At the r²SCAN+SOC level, the neutral Ga self-interstitial (Gaᵢ) in intermetallic MgAu₈Ga₂ (P1̄) (33-atom cell) shows a near-Fermi-level density of states (DOS, window half-width ≈ 0.4 eV) of 0.270 states/eV per atom.

According to MACE-MPA-0 (machine-learned potential), intermetallic La₃FeAu (C2/m) has an incompressibility of 19 GPa.

At the PET-OMat-S (machine-learned potential) level, In substituting for Ag in Ag (Fm-3m) (1 in 27) shows a substitution energy of -0.4 eV.

At the r²SCAN level, intermetallic CoPt₃ (112̄0) (R3̄m) (13.6 Å film) shows a surface energy σ of 2.1 J m⁻².

At the AM05 level, intermetallic Ti₄Zn (I4/mmm) shows a near-Fermi-level density of states (DOS, window half-width ≈ 0.4 eV) of 1.274 states/eV per atom.

According to LDA, a free-standing 2D crystal of InSnSe₃ (indium tin selenide) has an ionization potential (IP) of 5.9 eV.

According to TM, a (100)-oriented surface of CaIrNiP₂ (calcium iridium nickel phosphide) (I4̄m2) (5.9 Å film) (remark: doubtful: it includes the strain energy of another functional's geometry) has a surface energy σ of 1.3 J m⁻².

At the r²SCAN level, substitutional Sr on the Hf site (SrHf) in HfGeO₄ (I4₁/a) (1 in 4) shows a theoretical widest gap in the density of states around E_F of 4.393 eV and a theoretical occupied-unoccupied gap of 0.000 eV.

According to PBEsol, a (100)-oriented surface of CaTl₂I₄ (calcium thallium iodide) (C2/m) (6.5 Å film) has a surface energy σ of 0.1 J m⁻².

At the LDA level, substitutional Ti on the Al site (TiAl) (site 3 of 7) in GaAl₇Sb₈ (gallium aluminum antimonide) (P3m1) (1 in 21) shows a cell spin magnetic moment of 1 μB and a largest on-site spin moment of 1.088 μB.

At the r²SCAN level, substitutional C on the B site (CB) in hexagonal MgB₂ (1 in 48) shows a substitution energy of 0.1 eV.

At the r²SCAN level, intermetallic Ti₂WCuAl₈ (Amm2) shows a near-Fermi-level density of states (DOS, window half-width ≈ 0.4 eV) of 0.403 states/eV per atom.

At the r²SCAN level, a neutral Al-site vacancy (VAl) (site 2 of 4) in intermetallic Ti₂TaRuAl₄ (Pmm2) (32-atom cell, from the pure elements) shows an energy of formation of 2.9 eV.

At the r²SCAN level, In₄Al₂N₃AsP₂ (R3) shows a ρ_calc of 5.159 g/cc, a mean nearest-neighbour (NN) spacing of 2.209 Å, an a-axis length of 6.366 Å, a unit-cell edge length c of 19.04 Å and a nearest-neighbor distance averaged over In atoms of 2.264 Å.

At the HSE06 level, the (110) surface of CoNiZnGe (F-43m) (8.1 Å film) shows a theoretical band gap of 0.0 eV.

At the optPBE-vdW level, a neutral Te-site vacancy (VTe) (site 1 of 3) in Hf₂TiTe₆ (hafnium titanium telluride) (P3̄m1) (36-atom cell, from the pure elements) (remark: doubtful: it includes the strain energy of another functional's geometry) shows an energy of formation of 3.1 eV.